Computed values

| crystal | space group | case | functional | remark | result | expt. |
|---|---|---|---|---|---|---|
| TaGeBi | P4/nmm | on the lattice of TaGeSb | DFT (r2SCAN) | - | density of states within about 0.2 eV of the Fermi level 0.286 states/eV per atom | - |
| Ca<sub>2</sub>Pd<sub>2</sub>Zn | Immm | [010]–[100] shear strain: +1.8% | HSE12 | - | density of states within about 0.2 eV of the Fermi level 0.302 states/eV per atom; energy relative to the unstrained cell 0.819 meV/atom; shear stress 0.663 GPa | - |
| Ni<sub>4</sub>Cu<sub>3</sub> | I4/mmm | biaxial ε<sub>∥</sub> = -1.5%, (001) plane | DFT (PBEsol) | - | density of states within about 0.2 eV of the Fermi level 1.177 states/eV per atom; spin polarisation near the Fermi level -63.41 %; largest spin moment on one atom 0.473 μB; energy relative to the unstrained cell 3.507 meV/atom; mean in-plane stress, positive in tension -3.638 GPa | - |
| D022 VPt<sub>3</sub> | - | biaxial ε<sub>∥</sub> = +0.75%, (100) plane | DFT (PBEsol) | - | density of states within about 0.2 eV of the Fermi level 0.929 states/eV per atom; mean Fermi velocity 3.121 10⁵ m/s; spin polarisation near the Fermi level 27.56 %; largest spin moment on one atom 0.546 μB; energy relative to the unstrained cell 1.512 meV/atom; mean in-plane stress, positive in tension 2.490 GPa | unstrained VPt3 (phase not stated): ordered moment = 1 μB (for V, 1.7 K, atomically ordered) |
| MnMoPtNi | Pmmm | at the lattice parameters of VMoPtNi | WC | doubtful | density of states within about 0.2 eV of the Fermi level 0.802 states/eV per atom; mean Fermi velocity 2.584 10⁵ m/s; spin polarisation near the Fermi level -24.35 %; largest spin moment on one atom 2.283 μB | - |
| rhombohedral Bi | R-3m | biaxial ε<sub>∥</sub> = +1%, (10-10) plane | rev-vdW-DF2 | - | density of states within about 0.2 eV of the Fermi level 0.120 states/eV per atom | - |
| Nb<sub>2</sub>Co<sub>3</sub>Al<sub>3</sub> | P4mm | [110] axis strained uniaxially by +0.75% | v2-sregTM | - | density of states within about 0.2 eV of the Fermi level 0.707 states/eV per atom | - |
| Co<sub>5</sub>In<sub>2</sub>Ni | R3m | biaxial ε<sub>∥</sub> = +2%, (10-10) plane | N12 | - | density of states within about 0.2 eV of the Fermi level 1.127 states/eV per atom; spin polarisation near the Fermi level -66.08 %; largest spin moment on one atom 1.735 μB | - |
| Cr<sub>3</sub>Ir | Pm-3m | - | rSCAN | - | density of states within about 0.2 eV of the Fermi level 1.167 states/eV per atom; mean Fermi velocity 4.159 10⁵ m/s | - |
| WGe<sub>2</sub> | I4/mmm | biaxial ε<sub>∥</sub> = -2.4%, (110) plane | HSE12s | - | density of states within about 0.2 eV of the Fermi level 0.077 states/eV per atom; energy relative to the unstrained cell 30.14 meV/atom; mean in-plane stress, positive in tension -14.37 GPa | - |
| PbSn<sub>2</sub>ZnSe<sub>4</sub> | P2/m | - | N12 | - | density of states within about 0.2 eV of the Fermi level 0.087 states/eV per atom | - |
| TiTaWCo | F-43m | - | r²SCAN+SOC | - | density of states within about 0.2 eV of the Fermi level 0.428 states/eV per atom | - |
| Sc4AuAg2In | R-3m | - | DFT-LDA | - | density of states within about 0.2 eV of the Fermi level 0.949 states/eV per atom | - |
| MgZrPd2 | Cmmm | - | TM | - | density of states within about 0.2 eV of the Fermi level 0.657 states/eV per atom | - |
| TiCo2Al2 | R3m | -3% uniaxial strain along [0001] | DFT (r2SCAN) | - | density of states within about 0.2 eV of the Fermi level 0.830 states/eV per atom; spin polarisation near the Fermi level -35.00 %; largest spin moment on one atom 1.013 μB | - |
| NbV<sub>2</sub>Ge<sub>6</sub> | C222 | biaxial ε<sub>∥</sub> = -2.25%, (010) plane | optB88-vdW | - | density of states within about 0.2 eV of the Fermi level 0.529 states/eV per atom | - |